Relaxed structures from a DFT study of interstitial B at the metastable form of the coincidence interface of C54 TiSi2(001) with N-terminated TiN(111)

They can include metastable forms and reference structures, such as a clean host or a free molecule. Learned potentials proposed many of the starting structures, and made any amorphous part.

A slab (BN76Si80Ti97, net moment 1.4 μB), relaxed in r2SCAN with the first 59 atoms held:
254
Lattice="11.873 4.1324 0 2.3153 12.3972 0 0 0 33.23" pbc="T T F"
Ti 6.681 12.847 12.448
Ti 1.513 0.639 12.522
Ti 5.979 2.877 12.541
Ti 7.616 5.262 12.514
Ti 4.733 5.464 12.549
Ti 12.098 7.407 12.549
Ti 9.21 7.651 12.517
Ti 6.356 7.856 12.505
Ti 3.435 8.077 12.505
Ti 7.928 10.238 12.548
Ti 5.11 10.427 12.481
Ti 3.102 3.053 12.57
Ti 10.534 5.026 12.566
Ti 1.791 5.681 12.616
Ti 10.799 10.035 12.579
Ti 2.23 10.663 12.608
Ti 12.423 12.433 12.615
Ti 9.538 12.677 12.582
Ti 11.206 15.053 12.567
N 4.486 2.087 13.59
N 1.609 2.26 13.645
N 10.602 6.675 13.614
N 7.726 6.929 13.596
N 1.984 7.333 13.628
N 6.113 4.529 13.705
N 6.452 9.472 13.668
N 5.291 12.108 13.702
N 9.004 4.4 13.827
N 9.258 9.31 13.815
N 3.703 9.65 13.781
N 10.833 11.763 13.75
N 7.948 11.984 13.769
N 2.391 12.278 13.806
N 9.711 14.342 13.759
N 12.093 9.033 13.856
N 12.606 14.183 13.867
N 3.217 4.712 14.22
N 4.814 7.095 14.188
Si 4.128 8.533 15.147
Ti 4.155 11.219 15.131
Si 6.618 12.36 15.052
Ti 9.077 11.016 15.167
Si 8.97 5.514 15.3
Ti 6.744 7.011 15.324
Ti 11.276 15.274 15.314
Si 1.839 1.852 15.378
Ti 4.311 2.91 15.352
Si 6.627 4.293 15.409
Si 4.253 5.746 15.351
Ti 11.431 7.12 15.373
Si 9.136 8.355 15.383
Si 6.536 9.832 15.397
Si 11.361 12.067 15.446
Si 13.204 13.62 15.448
Si 9.004 14.188 15.393
Si 11.645 4.557 15.455
Ti 1.834 7.019 15.526
Si 11.561 9.672 15.485
Si 1.997 4.238 15.583
B 6.333 7.841 6.129
N 7.53 7.031 6.447
N 6.438 9.283 6.44
N 4.487 2.114 6.505
N 1.606 2.346 6.525
N 8.968 4.324 6.502
N 3.246 4.76 6.508
N 10.57 6.701 6.501
N 5.035 7.213 6.455
N 1.99 7.343 6.523
N 12.228 9.092 6.53
N 10.972 11.686 6.538
N 8.061 11.876 6.492
N 5.197 12.095 6.482
N 12.565 14.095 6.534
N 9.683 14.291 6.525
N 14.172 16.488 6.513
N 6.106 4.527 6.581
N 9.33 9.293 6.582
N 3.579 9.722 6.578
Ti 6.563 11.121 7.237
Ti 2.983 1.378 7.335
Ti 9.054 5.994 7.259
Ti 3.38 6.42 7.287
Ti 8.17 13.556 7.343
Ti 7.489 3.537 7.376
Ti 4.584 3.757 7.372
Ti 1.738 4.013 7.363
Ti 11.967 5.757 7.353
Ti 10.755 8.356 7.38
Ti 2.034 9.017 7.396
Ti 12.354 10.748 7.387
Ti 9.475 10.989 7.377
Ti 3.667 11.427 7.359
Ti 11.065 13.356 7.373
Ti 12.668 15.771 7.359
Ti 6.209 6.049 7.582
Ti 7.956 8.627 7.578
Ti 4.839 8.859 7.573
N 1.488 0.668 8.846
N 10.473 5.037 8.845
N 7.948 10.239 8.845
N 5.079 10.458 8.837
N 6.687 12.837 8.829
N 5.992 2.834 8.863
N 3.112 3.074 8.852
N 7.617 5.248 8.855
N 4.719 5.463 8.871
N 1.862 5.685 8.863
N 12.1 7.431 8.856
N 9.211 7.628 8.859
N 3.462 8.054 8.865
N 10.849 10.034 8.9
N 2.179 10.682 8.877
N 12.457 12.424 8.886
N 9.578 12.625 8.867
N 11.188 15.034 8.874
N 6.332 7.838 8.951
Ti 4.495 2.135 10.015
Ti 8.989 4.302 10.036
Ti 10.6 6.699 10.037
Ti 8.081 11.895 10.014
Ti 5.177 12.115 9.991
Ti 9.693 14.308 10.048
Ti 1.605 2.35 10.052
Ti 6.106 4.493 10.109
Ti 3.236 4.738 10.068
Ti 7.709 6.893 10.081
Ti 4.832 7.115 10.087
Ti 1.97 7.336 10.092
Ti 12.242 9.094 10.06
Ti 9.367 9.316 10.085
Ti 6.448 9.509 10.074
Ti 3.548 9.743 10.086
Ti 10.967 11.697 10.096
Ti 12.576 14.086 10.074
Ti 14.168 16.476 10.051
N 6.577 11.182 11.236
N 2.99 1.41 11.254
N 7.51 3.567 11.304
N 4.593 3.797 11.313
N 1.729 4.013 11.312
N 12 5.739 11.284
N 9.127 5.964 11.3
N 6.205 6.168 11.309
N 3.324 6.385 11.333
N 10.734 8.375 11.302
N 7.833 8.58 11.284
N 4.953 8.775 11.275
N 2.058 9.005 11.336
N 9.436 10.991 11.328
N 3.697 11.396 11.299
N 11.064 13.375 11.329
N 8.19 13.591 11.26
N 12.701 15.748 11.323
N 12.328 10.755 11.35
Ti 3.023 9.059 17.381
Ti 7.815 9.075 17.434
Si 7.787 11.818 17.413
Ti 10.166 13.202 17.436
Ti 5.474 13.252 17.372
Ti 5.463 4.987 17.495
Ti 10.213 4.957 17.458
Si 5.426 7.711 17.492
Si 10.204 10.434 17.532
Si 5.449 10.573 17.468
Si 3.003 11.778 17.457
Si 12.567 14.672 17.52
Si 5.505 2.248 17.585
Si 0.79 2.279 17.61
Si 7.787 3.54 17.55
Si 3.118 3.589 17.601
Si 3.147 6.326 17.567
Si 7.91 6.378 17.555
Si 10.186 7.669 17.574
Ti 12.629 9.091 17.646
Si 12.51 11.764 17.693
Ti 0.723 0.795 19.623
Si 3.136 2.185 19.648
Si 10.154 3.593 19.63
Si 10.238 6.337 19.645
Si 3.044 7.726 19.626
Si 7.808 7.708 19.637
Ti 5.452 9.112 19.598
Si 3.117 10.462 19.576
Si 7.849 10.496 19.577
Si 10.155 11.819 19.626
Si 5.391 11.855 19.575
Ti 7.795 13.206 19.649
Si 0.7 3.547 19.731
Si 5.447 3.555 19.692
Ti 3.111 4.966 19.718
Ti 7.833 4.954 19.677
Si 5.515 6.378 19.652
Ti 10.212 9.084 19.69
Ti 12.556 13.246 19.68
Si 10.202 14.597 19.662
Si 12.612 10.481 19.754
Si 4.219 9.766 21.722
Ti 6.603 11.153 21.715
Si 4.274 12.543 21.738
Ti 13.749 15.283 21.677
Si 4.264 1.498 21.83
Ti 1.927 2.878 21.819
Ti 6.696 2.909 21.845
Si 9.09 4.286 21.778
Si 1.876 5.65 21.838
Si 6.59 5.611 21.831
Si 11.4 5.679 21.751
Ti 4.243 7.007 21.767
Ti 9.037 7.045 21.773
Si 1.908 8.396 21.82
Si 6.666 8.431 21.764
Si 8.956 9.793 21.772
Ti 11.355 11.163 21.827
Si 9.037 12.545 21.78
Si 11.329 13.862 21.836
Si 4.322 4.248 21.877
Si 11.399 8.455 21.86
Si 11.438 4.245 23.728
Si 4.412 8.394 23.821
Si 13.659 14.01 23.818
Si 1.74 4.317 23.898
Si 9.094 5.605 23.933
Si 4.372 5.665 23.899
Ti 6.691 7.037 23.939
Si 8.815 8.509 23.879
Si 6.627 9.78 23.95
Ti 4.226 11.155 23.888
Si 6.592 12.441 23.889
Si 8.697 13.768 23.892
Ti 11.38 15.288 23.937
Si 1.788 1.365 23.979
Ti 1.979 7.038 24.025
Ti 11.333 7.09 23.977
Si 11.573 9.79 23.994
Ti 8.998 11.136 23.953
Si 11.598 12.451 24.012
Ti 4.14 2.896 24.096
Si 6.886 4.475 24.113
Si 3.226 9.297 25.689
Si 10.063 9.311 25.715
Si 10.034 12.884 25.668
Si 2.91 5.069 25.823
Si 1.561 2.772 25.945
Ti 10.939 5.187 25.885
Si 9.18 7.059 25.895
Ti 6.613 2.775 25.972
Si 5.596 10.527 26.014
Ti 5.577 13.202 25.998
Ti 12.413 13.95 25.998
Ti 5.499 5.233 26.092
Si 5.39 7.974 26.054
Si 8.78 3.96 26.359
Si 4.177 3.119 26.733

A slab (BN76Si80Ti97, net moment 0.7 μB), relaxed in r2SCAN with the first 59 atoms held:
254
Lattice="11.873 4.1324 0 2.3153 12.3972 0 0 0 33.23" pbc="T T F"
Ti 6.681 12.847 12.448
Ti 1.513 0.639 12.522
Ti 5.979 2.877 12.541
Ti 7.616 5.262 12.514
Ti 4.733 5.464 12.549
Ti 12.098 7.407 12.549
Ti 9.21 7.651 12.517
Ti 6.356 7.856 12.505
Ti 3.435 8.077 12.505
Ti 7.928 10.238 12.548
Ti 5.11 10.427 12.481
Ti 3.102 3.053 12.57
Ti 10.534 5.026 12.566
Ti 1.791 5.681 12.616
Ti 10.799 10.035 12.579
Ti 2.23 10.663 12.608
Ti 12.423 12.433 12.615
Ti 9.538 12.677 12.582
Ti 11.206 15.053 12.567
N 4.486 2.087 13.59
N 1.609 2.26 13.645
N 10.602 6.675 13.614
N 7.726 6.929 13.596
N 1.984 7.333 13.628
N 6.113 4.529 13.705
N 6.452 9.472 13.668
N 5.291 12.108 13.702
N 9.004 4.4 13.827
N 9.258 9.31 13.815
N 3.703 9.65 13.781
N 10.833 11.763 13.75
N 7.948 11.984 13.769
N 2.391 12.278 13.806
N 9.711 14.342 13.759
N 12.093 9.033 13.856
N 12.606 14.183 13.867
N 3.217 4.712 14.22
N 4.814 7.095 14.188
Si 4.128 8.533 15.147
Ti 4.155 11.219 15.131
Si 6.618 12.36 15.052
Ti 9.077 11.016 15.167
Si 8.97 5.514 15.3
Ti 6.744 7.011 15.324
Ti 11.276 15.274 15.314
Si 1.839 1.852 15.378
Ti 4.311 2.91 15.352
Si 6.627 4.293 15.409
Si 4.253 5.746 15.351
Ti 11.431 7.12 15.373
Si 9.136 8.355 15.383
Si 6.536 9.832 15.397
Si 11.361 12.067 15.446
Si 13.204 13.62 15.448
Si 9.004 14.188 15.393
Si 11.645 4.557 15.455
Ti 1.834 7.019 15.526
Si 11.561 9.672 15.485
Si 1.997 4.238 15.583
N 4.492 2.131 6.512
N 1.606 2.35 6.52
N 8.991 4.295 6.523
N 6.107 4.516 6.523
N 3.222 4.738 6.53
N 10.604 6.695 6.522
N 7.722 6.906 6.512
N 4.834 7.121 6.518
N 1.954 7.342 6.543
N 12.217 9.093 6.538
N 9.342 9.304 6.518
N 6.456 9.517 6.503
N 3.566 9.732 6.517
N 10.96 11.694 6.539
N 8.079 11.915 6.509
N 5.188 12.133 6.5
N 2.306 12.348 6.519
N 12.568 14.083 6.536
N 9.697 14.304 6.526
Ti 2.987 1.401 7.331
Ti 11.981 5.747 7.349
Ti 9.1 5.964 7.343
Ti 6.218 6.186 7.342
Ti 7.836 8.576 7.332
Ti 4.951 8.792 7.333
Ti 9.45 10.969 7.347
Ti 6.569 11.188 7.317
Ti 3.688 11.401 7.332
Ti 8.185 13.583 7.337
Ti 7.484 3.575 7.351
Ti 4.6 3.794 7.351
Ti 1.721 4.011 7.361
Ti 3.334 6.402 7.363
Ti 10.717 8.356 7.354
Ti 2.071 9.008 7.37
Ti 12.329 10.752 7.383
Ti 11.067 13.358 7.368
Ti 12.682 15.75 7.355
N 1.493 0.676 8.874
N 5.998 2.849 8.875
N 3.106 3.077 8.881
N 10.494 5.024 8.887
N 7.62 5.236 8.879
N 4.72 5.457 8.894
N 1.838 5.677 8.906
N 12.101 7.426 8.886
N 9.222 7.636 8.881
N 6.335 7.842 8.867
N 3.453 8.063 8.886
N 10.834 10.031 8.911
N 7.962 10.245 8.868
N 5.07 10.464 8.858
N 2.19 10.673 8.89
N 12.447 12.419 8.912
N 9.579 12.639 8.891
N 6.692 12.863 8.865
N 11.199 15.027 8.9
Ti 4.495 2.157 10.019
Ti 1.605 2.348 10.043
Ti 9 4.295 10.035
Ti 10.61 6.686 10.037
Ti 7.711 6.892 10.023
Ti 4.83 7.115 10.024
Ti 9.339 9.3 10.03
Ti 6.45 9.513 10.016
Ti 3.571 9.724 10.036
Ti 8.079 11.912 10.008
Ti 5.183 12.124 9.986
Ti 9.697 14.315 10.037
Ti 6.108 4.52 10.07
Ti 3.227 4.74 10.069
Ti 1.956 7.326 10.096
Ti 12.222 9.088 10.064
Ti 10.96 11.697 10.091
Ti 2.312 12.333 10.059
Ti 12.584 14.076 10.069
N 6.578 11.176 11.228
N 2.993 1.411 11.26
N 7.504 3.576 11.299
N 4.599 3.806 11.309
N 1.727 4.014 11.32
N 12.001 5.738 11.29
N 9.12 5.966 11.294
N 6.207 6.177 11.291
N 3.331 6.391 11.327
N 10.719 8.375 11.299
N 7.827 8.576 11.267
N 4.96 8.772 11.256
N 2.069 9.005 11.328
N 9.433 10.984 11.322
N 3.706 11.385 11.295
N 11.064 13.375 11.332
N 8.192 13.595 11.264
N 12.706 15.745 11.328
N 12.322 10.753 11.353
Ti 3.025 9.062 17.385
Ti 7.816 9.076 17.433
Si 7.788 11.814 17.417
Ti 5.476 13.249 17.37
Ti 10.166 13.204 17.439
Ti 5.462 4.987 17.495
Ti 10.212 4.953 17.461
Si 5.429 7.712 17.492
Si 10.204 10.437 17.527
Si 5.45 10.577 17.47
Si 3 11.776 17.462
Si 12.57 14.672 17.527
Si 0.782 2.272 17.605
Si 5.504 2.252 17.586
Si 7.789 3.542 17.556
Si 3.121 3.589 17.593
Si 3.149 6.335 17.565
Si 7.91 6.371 17.556
Si 10.185 7.665 17.573
Ti 12.631 9.091 17.638
Si 12.514 11.763 17.695
Ti 0.725 0.796 19.626
Si 3.127 2.18 19.628
Si 10.236 6.333 19.645
Si 3.049 7.725 19.637
Si 7.808 7.704 19.634
Ti 5.454 9.112 19.588
Si 3.12 10.468 19.596
Si 7.847 10.498 19.591
Si 10.158 11.813 19.625
Si 5.388 11.852 19.589
Ti 7.801 13.204 19.645
Si 0.7 3.551 19.713
Si 5.449 3.565 19.695
Si 10.161 3.587 19.651
Ti 3.116 4.965 19.699
Ti 7.834 4.952 19.688
Si 5.511 6.381 19.664
Ti 10.211 9.086 19.679
Si 12.627 10.474 19.748
Ti 12.559 13.245 19.686
Si 10.203 14.598 19.668
Si 11.389 5.651 21.749
Si 6.668 8.403 21.748
Si 4.236 9.772 21.726
Ti 13.751 15.267 21.723
Si 4.267 1.541 21.789
Ti 1.92 2.86 21.786
Si 9.077 4.273 21.808
Si 1.9 5.61 21.824
Ti 4.257 7.038 21.791
Ti 9.032 7.031 21.776
Si 1.927 8.422 21.827
Si 11.389 8.43 21.826
Si 8.947 9.765 21.775
Ti 6.594 11.149 21.75
Ti 11.364 11.146 21.804
Si 9.045 12.527 21.779
Si 4.269 12.567 21.758
Si 11.34 13.868 21.847
Ti 6.692 2.903 21.851
Si 4.313 4.255 21.857
Si 6.595 5.613 21.855
Si 11.484 4.247 23.759
Si 1.782 4.227 23.891
Si 4.287 5.669 23.91
Ti 11.297 7.072 23.935
Si 4.359 8.505 23.898
Si 8.796 8.466 23.881
Si 6.577 9.697 23.923
Si 11.588 9.725 23.943
Ti 4.322 11.178 23.896
Si 11.617 12.479 23.931
Si 6.61 12.599 23.917
Si 8.786 13.741 23.872
Si 1.796 1.496 23.975
Si 9.057 5.603 23.955
Ti 1.958 6.984 23.958
Ti 6.641 7.031 23.988
Si 1.955 9.821 23.962
Ti 8.927 11.107 23.962
Ti 11.429 15.282 23.985
Ti 4.281 2.89 24.073
Si 6.848 4.458 24.145
Si 10.071 12.723 25.638
B 3.353 6.227 25.685
Si 10.061 9.314 25.68
Si 6.515 11.094 25.797
Ti 10.895 5.139 25.924
Si 9.232 7.077 25.912
Si 1.033 2.623 26.049
Ti 6.828 2.676 25.957
Si 2.811 4.25 26.026
Si 2.854 8.313 25.999
Ti 5.353 13.277 26.046
Ti 12.43 13.726 26.043
Ti 5.299 5.048 26.091
Si 5.054 7.555 26.09
Si 8.993 3.661 26.538
Si 4.466 2.795 26.836

A slab (N76Si80Ti97, net moment 1.2 μB), relaxed in r2SCAN with the first 59 atoms held:
253
Lattice="11.873 4.1324 0 2.3153 12.3972 0 0 0 33.23" pbc="T T F"
Ti 6.681 12.847 12.448
Ti 1.513 0.639 12.522
Ti 5.979 2.877 12.541
Ti 7.616 5.262 12.514
Ti 4.733 5.464 12.549
Ti 12.098 7.407 12.549
Ti 9.21 7.651 12.517
Ti 6.356 7.856 12.505
Ti 3.435 8.077 12.505
Ti 7.928 10.238 12.548
Ti 5.11 10.427 12.481
Ti 3.102 3.053 12.57
Ti 10.534 5.026 12.566
Ti 1.791 5.681 12.616
Ti 10.799 10.035 12.579
Ti 2.23 10.663 12.608
Ti 12.423 12.433 12.615
Ti 9.538 12.677 12.582
Ti 11.206 15.053 12.567
N 4.486 2.087 13.59
N 1.609 2.26 13.645
N 10.602 6.675 13.614
N 7.726 6.929 13.596
N 1.984 7.333 13.628
N 6.113 4.529 13.705
N 6.452 9.472 13.668
N 5.291 12.108 13.702
N 9.004 4.4 13.827
N 9.258 9.31 13.815
N 3.703 9.65 13.781
N 10.833 11.763 13.75
N 7.948 11.984 13.769
N 2.391 12.278 13.806
N 9.711 14.342 13.759
N 12.093 9.033 13.856
N 12.606 14.183 13.867
N 3.217 4.712 14.22
N 4.814 7.095 14.188
Si 4.128 8.533 15.147
Ti 4.155 11.219 15.131
Si 6.618 12.36 15.052
Ti 9.077 11.016 15.167
Si 8.97 5.514 15.3
Ti 6.744 7.011 15.324
Ti 11.276 15.274 15.314
Si 1.839 1.852 15.378
Ti 4.311 2.91 15.352
Si 6.627 4.293 15.409
Si 4.253 5.746 15.351
Ti 11.431 7.12 15.373
Si 9.136 8.355 15.383
Si 6.536 9.832 15.397
Si 11.361 12.067 15.446
Si 13.204 13.62 15.448
Si 9.004 14.188 15.393
Si 11.645 4.557 15.455
Ti 1.834 7.019 15.526
Si 11.561 9.672 15.485
Si 1.997 4.238 15.583
N 4.492 2.131 6.512
N 1.606 2.35 6.52
N 8.991 4.295 6.523
N 6.107 4.516 6.523
N 3.222 4.738 6.53
N 10.604 6.695 6.522
N 7.722 6.906 6.512
N 4.834 7.121 6.518
N 1.954 7.342 6.543
N 12.217 9.093 6.538
N 9.342 9.304 6.518
N 6.456 9.517 6.503
N 3.566 9.732 6.517
N 10.96 11.694 6.539
N 8.079 11.915 6.509
N 5.188 12.133 6.5
N 2.306 12.348 6.519
N 12.568 14.083 6.536
N 9.697 14.304 6.526
Ti 2.987 1.401 7.331
Ti 11.981 5.747 7.349
Ti 9.1 5.964 7.343
Ti 6.218 6.186 7.342
Ti 7.836 8.576 7.332
Ti 4.951 8.792 7.333
Ti 9.45 10.969 7.347
Ti 6.569 11.188 7.317
Ti 3.688 11.401 7.332
Ti 8.185 13.583 7.337
Ti 7.484 3.575 7.351
Ti 4.6 3.794 7.351
Ti 1.721 4.011 7.361
Ti 3.334 6.402 7.363
Ti 10.717 8.356 7.354
Ti 2.071 9.008 7.37
Ti 12.33 10.752 7.383
Ti 11.067 13.358 7.368
Ti 12.682 15.75 7.355
N 1.493 0.676 8.874
N 5.998 2.849 8.875
N 3.106 3.077 8.881
N 10.494 5.024 8.886
N 7.621 5.236 8.879
N 4.72 5.457 8.894
N 1.838 5.677 8.906
N 12.101 7.426 8.885
N 9.222 7.636 8.881
N 6.335 7.842 8.867
N 3.453 8.063 8.886
N 10.834 10.031 8.91
N 7.962 10.245 8.867
N 5.07 10.464 8.858
N 2.19 10.673 8.89
N 12.447 12.419 8.912
N 9.579 12.639 8.891
N 6.693 12.863 8.865
N 11.199 15.027 8.9
Ti 4.495 2.157 10.019
Ti 1.605 2.348 10.043
Ti 9 4.295 10.035
Ti 10.61 6.686 10.037
Ti 7.711 6.892 10.023
Ti 4.83 7.115 10.023
Ti 9.339 9.3 10.03
Ti 6.451 9.513 10.016
Ti 3.571 9.725 10.036
Ti 8.079 11.912 10.008
Ti 5.182 12.124 9.986
Ti 9.697 14.315 10.037
Ti 6.108 4.52 10.07
Ti 3.227 4.74 10.069
Ti 1.956 7.326 10.096
Ti 12.222 9.088 10.064
Ti 10.96 11.697 10.091
Ti 2.312 12.333 10.059
Ti 12.584 14.076 10.069
N 6.578 11.177 11.228
N 2.993 1.411 11.26
N 7.504 3.576 11.299
N 4.599 3.806 11.309
N 1.727 4.014 11.32
N 12.001 5.738 11.29
N 9.12 5.966 11.294
N 6.206 6.178 11.291
N 3.331 6.391 11.327
N 10.719 8.375 11.299
N 7.827 8.576 11.267
N 4.96 8.772 11.256
N 2.069 9.005 11.328
N 9.433 10.984 11.322
N 3.706 11.385 11.295
N 11.064 13.374 11.332
N 8.192 13.594 11.264
N 12.706 15.745 11.328
N 12.322 10.753 11.353
Ti 3.024 9.063 17.379
Ti 7.816 9.077 17.434
Si 7.789 11.814 17.417
Ti 10.168 13.204 17.438
Ti 5.478 13.252 17.375
Si 7.789 3.541 17.548
Ti 5.462 4.987 17.494
Ti 10.214 4.96 17.456
Si 5.428 7.715 17.491
Si 10.203 10.433 17.528
Si 5.453 10.58 17.473
Si 3.006 11.787 17.46
Si 12.569 14.678 17.518
Si 5.505 2.249 17.587
Si 0.789 2.276 17.615
Si 3.119 3.589 17.601
Si 3.148 6.327 17.564
Si 7.911 6.377 17.55
Si 10.187 7.669 17.576
Ti 12.632 9.088 17.646
Si 12.515 11.757 17.692
Ti 0.723 0.797 19.637
Si 3.123 2.187 19.649
Si 10.154 3.595 19.627
Si 10.243 6.337 19.645
Si 3.053 7.728 19.623
Si 7.813 7.704 19.633
Ti 5.448 9.116 19.597
Si 3.115 10.474 19.574
Si 7.848 10.495 19.589
Si 10.166 11.813 19.619
Si 5.383 11.859 19.594
Ti 7.794 13.2 19.646
Si 0.706 3.548 19.738
Si 5.448 3.559 19.695
Ti 3.115 4.969 19.712
Ti 7.833 4.955 19.674
Si 5.512 6.379 19.651
Ti 10.221 9.086 19.688
Ti 12.556 13.248 19.668
Si 10.199 14.598 19.664
Si 12.631 10.474 19.756
Si 4.213 9.798 21.724
Ti 6.597 11.153 21.741
Ti 13.742 15.28 21.68
Si 4.262 1.53 21.797
Ti 1.928 2.885 21.843
Si 9.077 4.282 21.775
Si 1.892 5.638 21.849
Si 6.589 5.623 21.836
Si 11.392 5.662 21.765
Ti 4.263 7.03 21.761
Ti 9.036 7.038 21.77
Si 1.934 8.409 21.79
Si 6.669 8.409 21.752
Si 8.949 9.769 21.77
Ti 11.363 11.143 21.808
Si 9.039 12.505 21.765
Si 4.268 12.552 21.785
Si 11.335 13.845 21.824
Ti 6.698 2.9 21.851
Si 4.336 4.261 21.86
Si 11.404 8.447 21.858
Si 11.457 4.217 23.747
Si 4.487 8.496 23.815
Si 8.761 13.701 23.829
Si 13.625 13.978 23.81
Si 4.231 5.631 23.945
Si 9.063 5.592 23.926
Si 8.79 8.467 23.867
Si 6.604 9.737 23.932
Si 6.582 12.576 23.916
Ti 11.379 15.289 23.931
Si 1.783 1.465 23.984
Si 1.883 4.324 23.979
Ti 6.629 7.031 23.99
Ti 2.023 7.079 24
Ti 11.284 7.077 23.974
Si 11.638 9.746 23.989
Ti 4.273 11.126 23.963
Ti 8.944 11.091 23.97
Si 11.592 12.404 23.978
Ti 4.288 2.885 24.076
Si 6.829 4.468 24.097
Si 3.075 9.217 25.702
Si 10.066 9.246 25.676
Si 10.038 12.712 25.655
Si 4.41 7.224 25.831
Si 6.653 11.147 25.815
Ti 6.777 2.647 25.875
Ti 10.829 5.097 25.906
Si 9.102 7.026 25.9
Ti 12.33 13.909 25.987
Si 0.98 2.466 26.082
Ti 5.371 4.955 26.122
Ti 5.331 13.274 26.063
Si 2.781 3.997 26.19
Si 8.758 3.903 26.423
Si 4.532 2.662 26.857
